Simulation summary

Formula	System	Theory	Remark	Shortest Ga-W bond length between adsorbate and surface [Å]
GaEt3 adsorbed on bare W(110)	molecular adsorbate, areal density 0.88 nm⁻²	vdW-DF2	at best metastable, as a reacted form is lower in r2SCAN+rVV10	2.89